Computed values

BaCrF$_5$ (space group P2$_1$2$_1$2$_1$, #19) / r²SCAN / V/N 13.9 Å³/atom
BFe$_5$Ge$_2$ (space group I4/mcm, #140) / r2SCAN, for the best-conducting or the mean polarisation (remark: above a zero of ε1 at 2.61 eV that is too damped to count) / first plasmon energy E$_p$ (best-conducting or mean polarisation) 20.38 eV
MgO$_3$V (space group Cmcm, #63) / Boltzmann equation in r2SCAN (remark: without scattering by spins) / ratio of maximum to minimum directional lattice thermal conductivity at 300 K from the Boltzmann transport equation with the r2SCAN functional 1.36 / minimum principal component of κ$_{ph}$(300 K) from the BTE at the r²SCAN level 10.27 W/(m·K) / average lattice thermal conductivity at 300 K (r2SCAN) 12.67 W/(m·K)
Ge$_7$HoIr$_3$(20$\bar{2}$5) surface (space group R$\bar{3}$c, #167) / r2SCAN+rVV10 / E$_{surf}$ 1.61 J m-2